## monoclinic zirconium dioxide, selenium on the oxygen site (Se_{O}), on O bonded to 3 Zr at 2.09 Å on average, magnetization 1 μB per cell at charge +1 and 0 μB per cell at charge 0
HSE results
remark: it has rearranged away from the named sites; one charge is never the lowest (negative U); the host also self-traps holes; such values missed their lab check
emission width at 0 K (hole capture at charge 0): 0.46 eV